DFT results

| Compound | Space group | Case | Method | Maximum first-shell Cu–neighbour separation r$_{max}$ [Å] | ε$_{zz}$ (z normal to the (010) plane) [%] |
|---|---|---|---|---|---|
| Ag$_3$Cu$_3$Sn$_2$ | Amm2, No. 38 | +1% (010) biaxial strain | PBE | 3.194 | -1.330 |